| formula | case | theory | remark | log10 of the rate of crossing the barrier in s⁻¹ (from the gas at 1 Torr, per free site, 25 °C) | log10 of the rate of crossing the barrier in s⁻¹ (from the gas at 1 Torr, per free site, 250 °C) | log10 of the rate of crossing the barrier in s⁻¹ (from the gas at 1 Torr, per free site, 600 °C) | log10 of the rate constant of crossing the barrier in s⁻¹ (from the adsorbed state, 25 °C) | log10 of the rate constant of crossing the barrier in s⁻¹ (from the adsorbed state, 250 °C) |
|---|---|---|---|---|---|---|---|---|
| H-terminated Si(100)-(2×1) (one H per dimer atom) | etch step (*Si)2(*SiH)Si(NH2) + H2O(g) → (*Si)2Si(NH2)(OH) + *SiH2 (H2O breaking the Si-Si dimer bond), 1.18 nm² cell | transition-state theory on HSE06-D3(BJ)//r²SCAN+rVV10 | r2SCAN+rVV10 missed its lab check on barriers | -15.8 | -8.2 | -4.1 | -9.9 | -0.5 |